PuIr3B2 [P6/mmm]; r2SCAN meta-GGA; reflectance (λ = 450 nm) 46 %; reflectance (λ = 550 nm) 45 %; reflectance (λ = 633 nm) 49 %; reflectance (λ = 650 nm) 50 %
AlMg₂Y [#216]; r2SCAN meta-GGA; reflectance (λ = 450 nm) 65 %; reflectance (λ = 550 nm) 58 %; reflectance (λ = 633 nm) 57 %; reflectance (λ = 650 nm) 56 %
LuRe2 [P63/mmc]; r2SCAN meta-GGA; reflectance (λ = 450 nm) 56 %; reflectance (λ = 550 nm) 62 %; reflectance (λ = 633 nm) 65 %; reflectance (λ = 650 nm) 64 %
AgSb₂ [#164]; r2SCAN+rVV10; reflectance (λ = 450 nm) 80 %; reflectance (λ = 550 nm) 77 %; reflectance (λ = 633 nm) 74 %; reflectance (λ = 650 nm) 73 %
Ga₂AuPtLa [#129]; r2SCAN meta-GGA; reflectance (λ = 450 nm) 44 %; reflectance (λ = 550 nm) 57 %; reflectance (λ = 633 nm) 60 %; reflectance (λ = 650 nm) 60 %
Au₅Mg₄Sb [#123]; r2SCAN meta-GGA; reflectance (λ = 450 nm) 77 %; reflectance (λ = 550 nm) 78 %; reflectance (λ = 633 nm) 80 %; reflectance (λ = 650 nm) 80 %
GaZn₅Ca₂ [#63]; r2SCAN meta-GGA; reflectance (λ = 450 nm) 58 %; reflectance (λ = 550 nm) 68 %; reflectance (λ = 633 nm) 70 %; reflectance (λ = 650 nm) 71 %
Al₃AuPdNiHf₃ [#174]; r2SCAN meta-GGA; reflectance (λ = 450 nm) 51 %; reflectance (λ = 550 nm) 51 %; reflectance (λ = 633 nm) 54 %; reflectance (λ = 650 nm) 55 %
PtNiY [#189]; r2SCAN meta-GGA; reflectance (λ = 450 nm) 57 %; reflectance (λ = 550 nm) 56 %; reflectance (λ = 633 nm) 56 %; reflectance (λ = 650 nm) 57 %
Pd7Cu [Fm-3m]; r2SCAN meta-GGA; reflectance (λ = 450 nm) 67 %; reflectance (λ = 550 nm) 70 %; reflectance (λ = 633 nm) 72 %; reflectance (λ = 650 nm) 73 %
GaNbMn₂ [#225]; r2SCAN meta-GGA; reflectance (λ = 450 nm) 50 %; reflectance (λ = 550 nm) 47 %; reflectance (λ = 633 nm) 55 %; reflectance (λ = 650 nm) 57 %
PdRhCaAs₂ [#119]; r2SCAN meta-GGA; reflectance (λ = 450 nm) 39 %; reflectance (λ = 550 nm) 44 %; reflectance (λ = 633 nm) 50 %; reflectance (λ = 650 nm) 51 %